DFT results

## TiGa in Cmcm
PET-MAD-S 1.6 (machine-learned potential) results
atomic volume: 16 Å^3/atom

## Au7Rh in Fm-3m, at the lattice parameters of Ir7Rh
HSE12s+SOC results
electronic density of states near the Fermi level (within about 0.2 eV): 0.363 states/eV per atom

## AgBiCd in P63mc
DFT-PBEsol results
compression modulus: 61 GPa

## NTi4 in Cmmm
MACE-MPA-0 (machine-learned potential) results
enthalpy of formation: -0.8 eV atom⁻¹

## ordered Sc0.4Ga0.2Al0.4N in I-4m2
DFT-r2SCAN results
lowest optical phonon frequency at Γ (imaginary shown as negative): 100.6 1/cm
average high-frequency dielectric constant: 5.459
static refractive index n(0) averaged over directions: 2.337
optical anisotropy Δn (n_e − n_o): 0.033

## MgCd2S3 in P-3m1
r²SCAN+D3(BJ) results
low-frequency dielectric constant: 21

## CdK2S4Sn in I-42m, +1% equibiaxial strain in (110)
DFT-r2SCAN results
low-frequency dielectric constant: 9

## HfRuZnZr in I4/mmm
DFT-PBEsol results
compression modulus: 154 GPa

## AsGa3P2 in P3m1, +1.5% equibiaxial strain in (0001)
r²SCAN0 results
calculated VBM–CBM gap: 2.7 eV

## HLiS in Ama2, at the lattice parameters of LiHSe
DFT-r2SCAN results
low-frequency dielectric constant: 6

## ZrV2S3Se3 in P3m1
vdW-DF results
remark: doubtful: it includes the strain energy of another functional's geometry
enthalpy of formation: -1.0 eV atom⁻¹

## In2Si in C2/m
DFT-PBEsol results
atomic volume: 23 Å^3/atom